First-principles data

Task: estimate the DFT-HSE06 result for substitutional nitrogen on the sulfur sublattice of a suspended 2H-WS₂ monolayer at 2% compressive biaxial strain (remark: such values missed their lab check).
Answer: (0/-1) level relative to the valence band maximum 0.92 eV, (0/-1) level's depth below the conduction band minimum 1.63 eV and vacuum-referenced (0/-1) charge transition level -5.11 eV

Task: estimate the DFT-r2SCAN result for an interstitial C atom (Cᵢ) in m-HfO₂ (total magnetic moment 0 μB for q = +4 and 1 μB for q = +3, metastable configuration at q = +3) (remark: one charge is never the lowest (negative U); this method missed its lab check).
Answer: (+4/+3) level relative to the valence band maximum 3.70 eV and (+4/+3) level's depth below the conduction band minimum 0.88 eV

Q: What does G0W0@r²SCAN + r²SCAN relaxation energies give for S on O's site in HfZrO4 [Cmmm] (on the 4j site with 2 Hf + 1 Zr neighbours at a mean 2.10 Å) (remark: an unsure finite-size correction; the host's gap may be too narrow; not converged with the cell's size; not checked against measurements)?
A: The (+6/+4) level relative to the valence band maximum is 1.88 eV.

Q: What does r²SCAN with HSE06 band edges give for a Fe dopant on a Zr site (Fe_Zr) in monoclinic ZrO₂ (remark: less sure for a partly filled d or f shell; the host's gap may be too narrow; this method missed its lab check)?
A: The (+2/+1) level relative to the valence band maximum is 0.61 eV, the (+2/+1) level's depth below the conduction band minimum is 4.60 eV, the (-1/-2) level relative to the valence band maximum is 3.72 eV and the (-1/-2) level's depth below the conduction band minimum is 1.49 eV.

Task: estimate the r²SCAN with HSE06 band edges + a hydrogenic model with r²SCAN's band mass result for N on C's site in 3C-SiC [F-43m] (remark: this method missed its lab check).
Answer: (+1/0) level relative to the valence band maximum 2.19 eV and (+1/0) level's depth below the conduction band minimum 0.04 eV
Measurements on SiC (3C, F-43m) find a defect level below the conduction band of 55 meV (for N, 298 K, donor) and a defect level below the conduction band of 53.6 meV (for N, donor, photoluminescence).

Q: What does DFT-HSE06 give for a vacancy of W beside O on Se's site in free-standing monolayer 2H-WSe2 (remark: a charge is only barely stable; such values missed their lab check)?
A: The (+1/0) level relative to the valence band maximum is 0.06 eV, the (+1/0) level's depth below the conduction band minimum is 2.02 eV, the vacuum-referenced (+1/0) charge transition level is -5.42 eV, the (-1/-2) level relative to the valence band maximum is 2.03 eV, the (-1/-2) level's depth below the conduction band minimum is 0.04 eV and the vacuum-referenced (-1/-2) charge transition level is -3.44 eV.

Q: What does r²SCAN with HSE06 band edges give for a Mg dopant on a Si site (Mg_Si) in zincblende GeSi (remark: a charge may not be stable)?
A: The (0/-1) level relative to the valence band maximum is 0.35 eV, the (0/-1) level's depth below the conduction band minimum is 0.74 eV, the (-1/-2) level relative to the valence band maximum is 0.56 eV and the (-1/-2) level's depth below the conduction band minimum is 0.53 eV.

Task: estimate the DFT-HSE06 result for a Mo dopant on a Sr site (Mo_Sr) in cubic SrTiO₃ (remark: less sure for a partly filled d or f shell; a charge may not be stable; the host's gap is unsure).
Answer: (+4/+3) level relative to the valence band maximum 2.01 eV, (+4/+3) level's depth below the conduction band minimum 1.32 eV, (+3/+2) level relative to the valence band maximum 2.16 eV and (+3/+2) level's depth below the conduction band minimum 1.18 eV

Task: estimate the PBEsol on r²SCAN geometries result for a single La interstitial in H-free a-SiOC containing 9% C (ensemble mean over amorphous models, lowest-energy site in each) (remark: not checked against measurements; the glass is a bond-switching model).
Answer: (+1/0) level relative to the valence band maximum 3.82 eV

Task: estimate the DFT-HSE06 result for an interstitial O atom (Oᵢ) in β-Si₃N₄ [P6₃/m] (total magnetic moment 0 μB for q = 0 and 1 μB for q = -1) (remark: one charge is never the lowest (negative U)).
Answer: (0/-1) level relative to the valence band maximum 2.53 eV and (0/-1) level's depth below the conduction band minimum 3.24 eV

Task: estimate the rev-vdW-DF2 result for interstitial titanium within the layer of free-standing single-layer 2H-MoS₂ (remark: the same atoms are lower as another defect; such values missed their lab check).
Answer: (+1/0) level relative to the valence band maximum 0.26 eV, (+1/0) level's depth below the conduction band minimum 1.47 eV, vacuum-referenced (+1/0) charge transition level -5.90 eV, (0/-1) level relative to the valence band maximum 1.27 eV, (0/-1) level's depth below the conduction band minimum 0.46 eV and vacuum-referenced (0/-1) charge transition level -4.89 eV

Q: What does DD-r²SCAN give for the H–O complex (Hᵢ–Oᵢ) in low quartz (SiO₂) (total magnetic moment 0 μB for q = +1 and 1 μB for q = 0, metastable configuration at q = 0)?
A: The (+1/0) level relative to the valence band maximum is 3.63 eV and the (+1/0) level's depth below the conduction band minimum is 6.95 eV.

Q: What does r²SCAN with HSE06 band edges give for an Ag dopant on a Ga site (Ag_Ga) in α-Ga₂O₃ [R3̄c] (remark: less sure for a partly filled d or f shell; the host's gap may be too narrow)?
A: The (-1/-2) level relative to the valence band maximum is 3.39 eV and the (-1/-2) level's depth below the conduction band minimum is 1.25 eV.

Q: What does HSE06 on r²SCAN geometries give for amorphous Si₃N₄ with one added In atom (ensemble mean over amorphous models, lowest-energy site in each) (remark: not checked against measurements; a learned potential made the glass; the guest binds to a flaw of the glass in some cells)?
A: The (+3/+1) level relative to the valence band maximum is 1.05 eV.

Q: What does DFT-r2SCAN give for Ge on N's site in wurtzite GaN [P63mc] (net spin 1 μB at charge 0 and 0 μB at charge -1) (remark: this method missed its lab check)?
A: The (0/-1) level relative to the valence band maximum is 1.37 eV and the (0/-1) level's depth below the conduction band minimum is 1.00 eV.

Task: estimate the r²SCAN+rVV10 + spin-orbit coupling result for O_B–V_N complex in free-standing monolayer h-BN (remark: the same atoms are lower as another defect; such values missed their lab check).
Answer: (+1/0) level relative to the valence band maximum -0.25 eV, vacuum-referenced (+1/0) charge transition level -6.29 eV, (0/-1) level relative to the valence band maximum 4.31 eV and vacuum-referenced (0/-1) charge transition level -1.73 eV

Q: What does DFT-HSE06 give for a vacancy of O in hexagonal La2O3 [P-3m1] (in its lowest form at each charge) (remark: not checked against measurements)?
A: The (+1/0) level relative to the valence band maximum is 4.15 eV, the rate of change with pressure of ET − EV for the (+1/0) level is 17 meV/GPa and the linear pressure coefficient of E_CBM − ε(+1/0) is -11 meV/GPa.